Simulation summary

orthorhombic GeS
functional: DFT-r2SCAN
formation energy: -0.18 eV per atom
expt.: formation enthalpy = -69 kJ/mol, or -0.358 eV/atom (298 K)

V48Ga15BC16 (space group Amm2, no. 38), nonmagnetic calculation
functional: DFT-r2SCAN
volume: 11.9 Å³ per atom

TaW8 (space group R-3, no. 148), Cu at infinite dilution
functional: DFT-r2SCAN
heat of solution of Cu: 1.76 eV
heat of solution of Cu at saturation: 1.76 eV
change of volume by one atom of Cu: -4.5 Å³
excess of the heat at saturation over that from the element: 0.00 eV

(101)-oriented MoS3 surface (space group P2_1/m, no. 11)
functional: r2SCAN+rVV10
work function: 4.56 eV

Ti6Sn4W3MoO32 (space group P1, no. 1)
functional: r2SCAN+rVV10
volume: 11.3 Å³ per atom

Ta48Ge15S (space group P1, no. 1)
functional: DFT-r2SCAN
volume: 17.2 Å³ per atom

Ba2Os2Cu4P5 (space group I4/mmm), (001) surface
functional: DFT-PBEsol
surface energy: 0.74 J/m²

(100)-oriented Cd6InO8 surface (space group Fm-3m, no. 225), slab: large
functional: the study of adsorption in BEEF-vdW (on RPBE's structures)
spread of the adsorption energy of OH over BEEF-vdW's ensemble: 0.17 eV
spread of the adsorption energy of OOH over BEEF-vdW's ensemble: 0.24 eV
spread of the adsorption energy of OH less that of OOH over BEEF-vdW's ensemble: 0.18 eV

Ni12Pt12B (space group Fmmm, no. 69)
functional: DFT-r2SCAN
volume: 13.0 Å³ per atom

Mg3AsN (space group Imma, no. 74)
functional: r2SCANh
volume: 14.8 Å³ per atom

(100)-oriented Pd3As surface (space group P4_2/n, no. 86)
functional: DFT-r2SCAN
remark: on (100), next to Pd
barrier to splitting adsorbed H2 in r2SCAN: 0.26 eV
energy of H2's fragments side by side in r2SCAN: -0.72 eV
transition-state energy for splitting H2 in r2SCAN: -0.22 eV

CaGaB3O7 (space group Cmme, no. 67)
functional: DFT-HSE06
volume: 8.7 Å³ per atom

Cu2CdSnSe3S (space group Cm, no. 8)
functional: DFT-HSE06
calculated least direct gap: 0.74 eV

CaTiO3 (space group R-3), neutral O vacancy, O-rich
functional: DFT-r2SCAN
formation energy: 6.18 eV

La16CoTe15 (space group Im-3m)
functional: r2SCAN+rVV10
net magnetic moment: 0.00 μB per atom

Li2B4N5H (space group Pnma, no. 62)
functional: DFT-PBEsol
mean surface energy of the equilibrium shape: 0.58 J/m²
share of the equilibrium shape on its main form of face: 67 %
flatness of the equilibrium shape: 2.74
elongation of the equilibrium shape: 2.6
sphericity of the equilibrium shape: 0.62
formation energy of a 5 nm particle: -0.999 eV per atom

(100)-oriented CdZn2S3 surface (space group Cmc2_1, no. 36)
functional: DFT-r2SCAN
ionization potential: 6.52 eV

ScFeGe2 (space group Pbam, no. 55)
functional: DFT-r2SCAN
density: 6.50 g/cm³
energy above competing phases: 9 meV/atom
cohesive energy: 4.59 eV/atom
states at Fermi level: 0.44 per eV per atom

NiPd2Ag2Al2 (space group I4/mmm)
functional: DFT-r2SCAN
net magnetic moment: 0.00 μB per atom

Ta21Se4S3 (space group Cm, no. 8)
functional: DFT-r2SCAN
volume: 18.1 Å³ per atom

Ga7P7H3Cl3 (space group Cm, no. 8)
functional: r2SCAN+rVV10
shear modulus: 24 GPa
Young's modulus: 61 GPa

MgAs2O5 (space group P-1)
functional: DFT-r2SCAN
volume: 15.9 Å³ per atom

K2Na (space group P4_2/mnm, no. 136)
functional: DFT-r2SCAN
net magnetic moment: 0.00 μB per atom

PbF2 (space group Fm-3m)
functional: DFT-r2SCAN
density: 7.84 g/cm³
energy above competing phases: -196 meV/atom
cohesive energy: 4.08 eV/atom
expt.: density = 7.68 g/cm³ (cubic); PbF2 (phase not stated): cohesive energy = 244.2 kcal/mol

BSe (space group C2/m, no. 12)
functional: vdW-DF-cx
density: 4.52 g/cm³
energy above competing phases: -74 meV/atom

Hg2Br3F (space group C2/m, no. 12)
functional: r2SCAN+rVV10
formation energy: -0.79 eV per atom

(100)-oriented VRh4Cu3 surface (space group C2/m, no. 12)
functional: DFT-r2SCAN
surface energy: 1.96 J/m²

CuCo2O3 (space group Immm, no. 71)
functional: DFT-r2SCAN
formation energy: -0.89 eV per atom

Ca11AgCo8Ge12O48 (space group C2, no. 5)
functional: r2SCAN+U
remark: the magnetic order is undecided
largest atomic moment: 3.07 μB
magnetisation: 0.01 T
lead of parallel spins over the best other order: -10 meV per magnetic atom

Fe4Co5 (space group I4/mmm), (310) surface
functional: DFT-r2SCAN
surface energy: 2.88 J/m²

(001)-oriented Mo4PdInN2 surface (space group P2/m, no. 10)
functional: the study of adsorption in HSE06 (starting from r2SCAN's structures)
adsorption energy of H by HSE06: -0.02 eV

Hf4ZrN4 (space group I4/m, no. 87)
functional: DFT-r2SCAN
bulk modulus: 238 GPa